Computed values

- Pca2_1 Hf0.5Zr0.5O2 (001) slab in vacuum (6 cation layers), polar axis c, Hf and Zr in alternate planes, at -1.5% biaxial strain, with 1 × (OH⁻ added on the positive face and H⁺ added on the negative face) per 26 Å² cell: r2SCAN+rVV10 (remark: not checked against measurements) percent change in the distance between cation planes 1 and 2 with respect to the bulk (counting from the positively polarized surface) -3.5 %, percent change in the distance between cation planes 2 and 3 with respect to the bulk (counting from the positively polarized surface) -0.4 %, percent change in the distance between cation planes 3 and 4 with respect to the bulk (counting from the positively polarized surface) -0.4 %, percent change in the distance between cation planes 4 and 5 with respect to the bulk (counting from the positively polarized surface) 0.3 %, percent change in the distance between cation planes 5 and 6 with respect to the bulk (counting from the positively polarized surface) -0.8 %
- free-standing ZrO2 slab (parent phase: non-polar orthorhombic Pbcn, orientation: (100), cation layers: 2), Miller indices referred to a 5.0 × 5.6 × 5.2 Å cell, clean surface: r2SCAN+rVV10 (remark: this method missed its lab check; the Pbcn crystal isn't quite a minimum; the film left that phase as it relaxed, and what it became depends on the search) relative change in interlayer spacing from the bulk value for cation layers 1 and 2 (layer 1 at the surface, mean of the two faces) 9.3 %